tetragonal CrRhPt (space group No. 107) by DFT-r2SCAN → reflectivity (450 nm) 65 %, reflectivity (550 nm) 66 %, reflectivity (633 nm) 68 %, reflectivity (650 nm) 68 %
orthorhombic Zr6O2N (space group No. 58) by DFT-r2SCAN → free-carrier plasma frequency 2.49 eV, RMS Fermi velocity 2.80 ×10⁵ m/s, figure of merit ρ0λ 23.6 ×10⁻¹⁶ Ω m², lowest Drude plasma frequency 2.14 eV, Drude plasma energy (maximum over directions) 3.01 eV, resistivity scaling figure of merit ρλ for the best axis 17.4 ×10⁻¹⁶ Ω m²
NbPd6Sn (space group P4/mmm) by DFT-r2SCAN → V/N 15.7 Å^3/atom
orthorhombic ScAgZn14 (space group No. 38) by DFT-r2SCAN → CIE 1976 lightness 89, a* value -1, CIELAB b* -2, CIELAB chroma 2
cubic Cs4AgCa3F12 (space group No. 229) by r²SCAN shifted to the HSE06 gap → direct optical absorption coefficient α at λ = 589 nm 0.00 per μm, ideal solar cell efficiency η (thickness L = 0.5 μm, direct absorption) 5.0 %
Ba2Au3Ga (space group Fmmm) by DFT-r2SCAN → N_5d(EF) of Ba in states/(eV·Ba atom) 0.65, N_5d(EF) of Au in states/(eV·Au atom) 0.081, N_4s(EF) of Ga in states/(eV·Ga atom) 0.058, N_4p(EF) of Ga in states/(eV·Ga atom) 1.47
monoclinic Mg4Mo2O9 (space group No. 15) by r²SCAN+U → saturation magnetic polarisation Js 0.15 T
tetragonal Na6PbO5 (space group No. 107) by DFT-r2SCAN → electron band mass 0.39 m0
trigonal RaGaSiH (space group No. 156) by DFT-r2SCAN → H 1s orbital occupancy per atom 1.2, band center ε_1s − E_VBM of occupied H states -4.05 eV
monoclinic IrZn13 (space group No. 12) by DFT-r2SCAN → V/N 14.3 Å^3/atom
Ag2PbSiS4 (space group I222) by r²SCAN shifted to the HSE06 gap+SOC → calculated offset of the absorption onset above the band gap 0.22 eV, direct absorption edge (α = 10 μm⁻¹) 2.58 eV, direct optical absorption coefficient α at λ = 589 nm 3.9 per μm, ideal solar cell efficiency η (thickness L = 0.5 μm, direct absorption) 13.8 %
Sc2GaGe2 (space group P4/mbm) by DFT-r2SCAN → Ge 4s orbital occupancy per atom 1.3, DOS-weighted average of E − EF over occupied Ge 4s states -9.35 eV, Ge 4p orbital occupancy per atom 3.0, DOS-weighted average of E − EF over occupied Ge 4p states -3.63 eV
monoclinic DyPt8P2 (space group No. 12) by DFT-r2SCAN → V/N 16.2 Å^3/atom
rhombohedral RbLuS2 (space group No. 166) by r²SCAN+rVV10 → slope of Eg versus pressure -54.7 meV/GPa, calculated derivative of the band gap with respect to ln V 2.81 eV, bulk modulus 51.4 GPa
monoclinic HgC4N2H4Cl2 (space group No. 12) by r²SCAN+rVV10 → Pugh's ductility index (B/G) 2.84, compressional wave velocity 3.00 km s⁻¹, shear-wave speed cs 1.47 km s⁻¹, average speed of sound 1.65 km s⁻¹, Debye characteristic temperature 210 K, κph,min 0.60 W/(m·K)
monoclinic Cd5ZnO6 (space group No. 12) by r²SCAN+SOC → hole-band spin splitting 0.00 meV, valence-band spin-splitting coefficient α 0.00 eV Å, conduction-electron spin splitting 0.00 meV, spin-splitting parameter α of the conduction band 0.00 eV Å
monoclinic Li2CaNpF8 (space group No. 5) by DFT-r2SCAN → ΔE_hull 0.0 meV per atom, atomisation energy per atom 5.20 eV atom⁻¹, mass density 4.98 g/cm³, formation enthalpy with spin-orbit coupling -3.809 eV atom⁻¹
tetragonal SrIn5Ga (space group No. 123) by DFT-r2SCAN → unsigned quadrupole coupling constant (QCC) of Ga 2.46 MHz, position of the highest-frequency peak in the gallium NQR spectrum 1.23 MHz
orthorhombic Ba5Ti2As6 (space group No. 55) by r²SCAN+rVV10 → average Bader volume per Ba atom 28.8 Å3, average Bader volume per Ti atom 12.8 Å3, average Bader volume per As atom 40.7 Å3
orthorhombic Pt5Zn (space group No. 65) by DFT-r2SCAN → average Bader charge of Pt -0.16 e, average Bader charge of Zn 0.82 e
rhombohedral LaCoRh2Ga4 (space group No. 166) by DFT-r2SCAN → V/N 16.9 Å^3/atom
tetragonal ScTiGe (space group No. 129) by DFT-r2SCAN → Ge 4p orbital occupancy per atom 3.5, DOS-weighted average of E − EF over occupied Ge 4p states -2.64 eV
orthorhombic RbLaTeCl2 (space group No. 63) by DFT-HSE06 → calculated minimum direct energy gap 1.88 eV, calculated Eg^SOC 1.58 eV, calculated min. direct gap (incl. SOC) 1.58 eV
tetragonal BaAuSe2 (space group No. 99) by r²SCAN+rVV10 → C_abs/V of a small sphere in water (400–700 nm) 23 μm²/μm³, C_abs/V of a small sphere in water (700–1350 nm) 9.1 μm²/μm³